Computed values

A surface Si atom (bonded to 3 O, and to O of the adsorbate; 2.3 Å below the adsorbate-free surface's top heavy atom) beside reacted CO2 (turned into C2H3O2 (with CH3 from the slab, on Si)) on CH₃-capped (101) facet of SiO₂ in the α-cristobalite phase with 4.9 Si–CH₃ bonds per nm² (0.61 nm⁻² coverage) was studied in r2SCAN+rVV10 (remark: other products may be lower), where its length of the shortest silicon–oxygen bond equals 1.60 Å, its maximum Si–O bond length equals 1.61 Å and its r(Si_surf–O_ads) equals 1.67 Å.